Calculated properties

boron at the commensurate interface between Cu(111) and the Ta-terminated (0001) surface of trigonal Ta2N, solute coverage 1 atom per 0.72 nm², 13:9 coincidence cell, 13.9° rotation, Ta2N strained -1.2% and -1.2%
functional: RPBE
remark: not checked against measurements; an idealized interface, with no sites tried inside the Ta2N
E_seg,min (from a bulk Cu interstitial site, negative if bound): -1.12 eV

wurtzite AlN in P63mc, interstitial Al, net spin 1 μB at charge 0 and 0 μB at charge -1, in a metastable form at charge -1
functional: r2SCAN
remark: such energies were too low in their lab check
vertical photoionization energy for electron emission from charge state -1: 0.99 eV
vertical emission energy for radiative capture of a hole by the defect in charge state -1: 3.92 eV

the aqueous cleavage of the Si-C bond of Si(OH)2F-CH2SiH3 (a cluster model of SiC or SiCO) by F⁻ with NH4⁺, 3 further explicit waters, etchant at 1 mol/L, its parts already together, associative path
functional: PBE0-D3(BJ)/SMD//B3LYP-D4
remark: this method missed its lab check
complexation free energy at 25 °C (reactant complex minus separated reactants): 1.3 kJ/mol
G(TS1) − G(separated reactants) for Si–F formation at 25 °C: 32.4 kJ/mol
Gibbs free energy of the intermediate (adduct) relative to the separated reactants at 25 °C: 18.5 kJ/mol
ΔG of TS2 vs. separated reactants (Si–C cleavage + H transfer, 25 °C): 144.3 kJ/mol
Gibbs free energy of the product complex relative to the separated reactants at 25 °C: -67.1 kJ/mol

aqueous cleavage of the Si-O bond of Si-OH at a corner of the cage Si4O6, whose other corners bear H (a cluster model of SiO2) by OH⁻, explicit solvation by 3 further H2O, 1 mol dm⁻³ etchant, by an associative mechanism
functional: ωB97M-V/SMD//B3LYP-D4
remark: this method missed its lab check
electronic energy change on forming the reactant complex from the isolated reactants: -108.9 kJ/mol
ΔEel(separated reactants → TS1, Si–O formation + 2 H transfers): -42.3 kJ/mol
first-intermediate (adduct) electronic energy relative to the free reactants: -110.1 kJ/mol
electronic energy of the second transition state relative to the separated reactants (Si-O forms and 2 H transfers): -43.5 kJ/mol
INT2 (adduct) electronic energy relative to infinitely separated reactants: -93.8 kJ/mol
TS3 electronic energy (Si-O bond breaks, vs. free reactants): -88.5 kJ/mol